Computed values

formula  space group  case  theory  remark  result
non-crystalline Ga-Zn oxide of metal composition Ga:Zn = 5:1  -  metal atom (of those within 4 Å) whose 1s level changes most at interstitial H (charge +1)  HSE06 ΔSCF on r²SCAN geometries  not checked against measurements; a learned potential made the glass; without the cell's charged background, about 0.2 eV higher per unit of positive charge; some sites include a lasting rearrangement of the glass  Ga 2p XPS binding-energy shift from the element's average in the defect-free film (mean over 22 Ga-occupied sites) 0.33 eV; lowest shift in Ga 2p core-electron binding energy (ΔCEBE) among 22 gallium sites, measured from the gallium mean in the defect-free film -0.25 eV; Ga 2p binding energy minus its mean over Ga atoms in the defect-free film, highest of 22 sites where the atom in question is Ga 0.74 eV; Ga 2p ⟨ΔE$_{b}$⟩ over the 16 sites with bonds to 4 O (zero at the mean Ga binding energy of the film without defects) 0.39 eV; Ga 2p ⟨ΔE$_{b}$⟩ over the 5 sites with bonds to 5 O (zero at the mean Ga binding energy of the film without defects) 0.19 eV; Zn 2p XPS binding-energy shift from the element's average in the defect-free film (mean over 11 Zn-occupied sites) 0.24 eV
Pt(PF$_{3}$)$_{2}$* on Pt(111)  -  -  rev-vdW-DF2  this method missed its lab check; some starts fell apart, so it may be short-lived  reaction energy to form it from solid platinum and gaseous HF, PH$_{3}$ and H$_{2}$ -5.29 eV
silicon  Fd$\bar{3}$m  interstitial F at the 90° Shockley partial, Burgers vector 1/6⟨112⟩, line along ⟨110⟩, glide plane (111), core structure: glide set, with the single-period reconstruction, one defect per 15.4 Å of line  r²SCAN  not checked against measurements  ε(+1/-1) − E$_{VBM}$,bulk at the core 0.47 eV; Fermi level above the bulk VBM at which the defect in the bulk changes between charge states +1 and -1 0.56 eV
silicon carbodiimide nitride  Aea2  chromium at an interstitial site  DD-RSH-CAM  a lower state may be missing; less sure for a partly filled d or f shell; a charge may not be stable; the carriers may be the host's own; this method missed its lab check  triple donor level (+3/+2) above E$_{v}$ 0.21 eV; triple donor level (+3/+2) below E$_{c}$ 7.25 eV
fluorinated monoclinic HfO2(-111), with 18.3 F per nm²  -  reaction Hf* + 4 F* + 2 NMe3(g) → Hf vacancy + HfF4(NMe3)2(g) at a top Hf atom (originally bonded to 6 F; already out on the surface, 6.3 Å from its lattice site), in a rebuilt form of the surface, 1.31 nm² cell  RPBE//r²SCAN+rVV10  not checked against measurements; the surface has many rebuilt forms, and lower ones may exist; the surface is metastable, as it has a lower form  energy of the overall reaction per atom removed 0.05 eV
gaseous InH3(PH3)  -  name: trihydrido(phosphine)indium  G0W0@ωB97X-D3(BJ)//ωB97X-D3(BJ)  -  binding energy of occupied level 1, counted from the highest, with levels of like energy grouped 10.0 eV
S-substituted monoclinic WO$_{3}$(001) (1.8 O/nm² replaced, initially bare surface)  -  reaction O(surface) + 1/2 S2(g) → S(surface) + 1/2 O2(g), in-plane supercell area: 1.08 nm2  HSE06//r²SCAN+rVV10  not checked against measurements  mean energy change of the reaction on going from zero to this coverage 1.80 eV
W self-diffusion along the Σ3 (112)[1-10] symmetric tilt grain boundary in bcc W  -  -  r²SCAN  this method missed its lab check  V_W migration barrier along [1$\bar{1}$0] 1.72 eV; V_W migration barrier along [11$\bar{1}$] 1.47 eV; activation energy for W self-interstitial migration along [1$\bar{1}$0] 1.43 eV; activation energy for W self-interstitial migration along [11$\bar{1}$] 0.00 eV
tantalum carbide  Fm$\bar{3}$m  free-standing 0.89 nm thick (100) film, at 300 K, for charge transport in the [011] direction in a slab of 4 atomic planes  PBEsol + non-self-consistent spin-orbit coupling on rescaled r²SCAN geometries  not checked against measurements  ballistic-limit G/W (chemical potential shift Δμ = -0.2 eV) 10.3 G₀/nm; ballistic-limit G/W (chemical potential shift Δμ = -0.1 eV) 11.2 G₀/nm; ballistic-limit G/W (chemical potential shift Δμ = +0.1 eV) 11.7 G₀/nm; ballistic-limit G/W (chemical potential shift Δμ = +0.2 eV) 11.9 G₀/nm
wurtzite ZnO  P63mc  Ag on Zn's site next to Si on Zn's site, charge +2, spin 1/2, about C1 symmetry, nucleus: Zn with 4 O at 1.96 to 2.02 Å, 2.95 Å from the atom with the most spin  r²SCAN on HSE06 geometries  -  quadrupole coupling constant of ⁶⁷Zn 9.44 MHz; atomic spin population (Voronoi partitioning) 0.009 electrons
clean TiO$_{2}$ anatase (101)  -  etch step F2(g) → F (on 1 O) + F (on 1 Ti) (F2 breaking its F-F bond), lateral cell size: 1.16 nm²  r²SCAN+rVV10  so low a frequency is only rough  lower limit for the imaginary reaction-coordinate frequency of the activated complex 80 1/cm
SiO$_{2}$ on InGaZnO$_{4}$ (both amorphous, model 2)  -  Zn atom (bonded to 4 O at 1.84 to 2.13 Å; 5.4 Å from the defect's centre; 1.7 Å into the amorphous InGaZnO4 from the interface) at an O vacancy with added H (charge +3; 0.3 Å into the amorphous InGaZnO4 from the interface) in a stack  r²SCAN ΔSCF on HSE06 geometries  atoms' shifts narrowly missed their lab check; one small model of the interface; includes a wider rearrangement of the stack; atoms move off their sites; the passivant doesn't stay bonded at the defect  E$_{B}$(Zn 2p, with defect) − E$_{B}$(Zn 2p, same atom without defect) 0.78 eV
monoclinic hafnia  P2$_{1}$/c  magnesium–scandium complex (Mg$_{Hf}$–Sc$_{Hf}$), most favourable atomic arrangement for each defect charge  HSE06  the pair may not be bound; not checked against measurements  E$_{f}$(strained) − E$_{f}$(unstrained) for q = -3 at E$_{F}$ = E$_{VBM}$, hydrostatic ΔV/V$_{0}$ = -1.5% 89 meV; E$_{f}$(strained) − E$_{f}$(unstrained) for q = -3 at E$_{F}$ = E$_{VBM}$, hydrostatic ΔV/V$_{0}$ = +1.5% -47 meV; formation enthalpy change of the defect in charge state -3 with -2% equibiaxial strain in the (001) plane, Fermi energy at the valence-band edge 280 meV; formation enthalpy change of the defect in charge state -3 with +2% equibiaxial strain in the (001) plane, Fermi energy at the valence-band edge -214 meV; ΔE^f (q = -3, E$_{F}$ = E$_{v}$, σ ∥ [100], ε = -1%) 135 meV; ΔE^f (q = -3, E$_{F}$ = E$_{v}$, σ ∥ [100], ε = +1%) -131 meV
rutile TiO2 with 1 Er for Ti and 1 interstitial H in 16 formula units  -  lowest arrangement found, stress-free, space group P1, the ideal rutile cell's axes a ≤ b  LDA  the same calculation in PBEsol on the r2SCAN+rVV10 structure missed its lab check; the rutile cell can't hold a distortion that may lower it  optical relative permittivity parallel to a 6.95; clamped-ion permittivity along the b axis 6.99; cc component of the high-frequency dielectric tensor ε$_{∞}$ 8.16
the reaction CH3OH* → CH2OH* + H* on Rh(111) precovered with 1.3 acac per nm²  -  1.57 nm² cell, acac: acetylacetonate  harmonic transition-state theory on r²SCAN+rVV10//rev-vdW-DF2  the same calculation in rev-vdW-DF2 missed its lab check on clean surfaces' barriers; the slab's lower magnetic state isn't used  log10 of the forward rate constant in s⁻¹ at 200 °C 7.4; log10 of the forward rate constant in s⁻¹ at 300 °C 8.2; log10 of the forward rate constant in s⁻¹ at 400 °C 8.9; base-10 logarithm of the per-site reverse rate constant in s⁻¹ at 300 °C and unit coverages 7.2
2H-WS2  P63/mmc  C on S's site next to C on S's site, 2H polytype, at the measured lattice, charge 0, D3h symmetry, atom: the other of the defect's two C, with 1 C and 3 W as neighbours  r²SCAN  -  single-atom spring constant k$_{max}$ along the stiffest direction with all other atoms clamped 21.2 eV/Å²; middle eigenvalue of the on-site force-constant matrix with all other atoms held fixed 20.8 eV/Å²; self-force constant along the softest principal axis with the rest of the lattice frozen 16.4 eV/Å²